Calculated properties

| Compound | Symmetry | System | Theory | Remark | Result |
|---|---|---|---|---|---|
| intermetallic NiAl | #221 | Zr(Ni), rich limits set by the pure elements or spontaneous vacancies, ignoring other compounds | PBEsol on r2SCAN geometries | not checked against measurements | Zr impurity formation energy in the Ni-rich limit, referenced to bulk Zr 2.92 eV; Zr impurity formation energy in the Al-rich limit, referenced to bulk Zr 1.80 eV |
| C15 LaNi2 | Fd-3m | r2SCAN structure | HSE | - | average Fermi velocity 5.83 ×10⁵ m/s |
| amorphous HfO2 with 6.7 OH/nm² | - | reaction O-H* + HfCp(NMe2)3 → O-Hf(C5H5)(NMe2)2* + HNMe2 (HfCp(NMe2)3 = (cyclopentadienyl)tris(dimethylamido)hafnium) at a full inhibitor layer of methanesulfonic acid (bound by MeSO3H + OH* → CH3SO3* + H2O; 4.2 per nm²), 1.19 nm² cell, gas at 10 Pa | transition-state theory on optB88-vdW//r2SCAN+rVV10 | not checked against measurements; a higher saddle may lie on the way; an unconfirmed saddle; one patch of a glass that a learned potential made; with estimated vibrations | log10 of the first-order rate constant for reaction of the adsorbed species, in s⁻¹, at 250 °C -18.6 |
| β-Si3N4(0001) with 6.0 NH2 and 6.0 NH per nm² | - | Cl atom (in ClH2Si; bonded to Si) of the adsorbed product of the step N-H* + SiH2Cl2 → N-SiH2Cl* + HCl, coverage 0.67 per nm² | HSE06 ΔSCF on r2SCAN+rVV10 geometries | its lab check passed, but had no case like this; the product may have lower forms | Cl 2p3/2 XPS peak position on a binding-energy scale zeroed at the adsorbate-free surface's vacuum level and calibrated with one measured line 204.03 eV |
| H-passivated Si(100)-2×1 surface made up of H–Si–Si–H dimers | - | band of the Si-H stretch of SiH bonded to three Si (5 modes per cell) at the reacting site before the step Si-H* + MoCl5 → Si-MoCl4* + HCl, 1.2 nm² cell | rev-vdW-DF2 | not checked against measurements | infrared band strength per cell for out-of-plane polarisation 87 km/mol |
| NCHO(ads) → NCO(ads) + H(ads) on the Cu(111) surface | - | - | RPBE//rev-vdW-DF2 | not checked against measurements | ΔE_rxn (species adsorbed separately) -0.65 eV |
| Al-doped polar orthorhombic (Pca2_1) ZrO2 with Al on 6.25% of cation sites, compensating vacancies on 1.56% and uncompensated vacancies on 1.56% of the O sites | - | stress-free, one quasi-random Zr30Al2O62 cell, lowest unconstrained path found for polarization reversal in 32 formula units | HSE06 on r2SCAN+rVV10 geometries | not checked against measurements; the saddle is unconfirmed; a path that begins at a vacancy wasn't tried | switching barrier Eb 72.4 meV per formula unit |
| amorphous In-Ga oxide (In:Ga = 3:1) | - | O atom (bonded to 2 In and 1 Ga at 1.85 to 2.22 Å), defect-free, quenched sample 2 | r2SCAN with semicore states | such values missed their lab check; a learned potential made the glass | ¹⁷O quadrupolar coupling constant C_Q -4.71 MHz |
| isolated neutral Mg–Au diatomic system | - | lowest electronic state found, head-on collision, by centre-of-mass energy | scalar-relativistic MP2 | not checked against measurements | apsis of the collision at 1 eV 1.855 Å; apsis of the collision at 3 eV 1.747 Å; apsis of the collision at 10 eV 1.547 Å; apsis of the collision at 30 eV 1.312 Å; apsis of the collision at 100 eV 1.041 Å; apsis of the collision at 300 eV 0.791 Å |
| Ru(0001) (clean surface) | - | C atom (bonded to 2 H, N and C; C-N 1.47 Å, C-C 1.52 Å; one of 3 alike) of intact adsorbed Hf(NEtMe)4, coverage 0.63 per nm² | r2SCAN ΔSCF on r2SCAN+rVV10 geometries | its lab check passed, but had no case like this | binding energy of the C 1s photoemission line (zero at the Fermi level, calibrated using one measured line) 285.41 eV |
| pseudomorphic Fe/Ir(100) | - | 2 monolayers | r2SCAN+rVV10 | - | electronic work function (EWF) 4.14 eV; shortest distance between the first layer and substrate Ir atoms 2.61 Å; Bader atomic charge averaged over the first layer 0.30 e; absolute Hirshfeld spin moment per atom of the top layer 3.25 μ_B; first moment of the top layer's d-projected DOS relative to EF -1.64 eV |
| reaction SiH2(PH3)(g) + e⁻ → SiH2⁻(g) + PH3(g) | - | - | CCSD(T)//ωB97X-D3(BJ) | not checked against measurements | thermochemical threshold at 0 K -0.13 eV |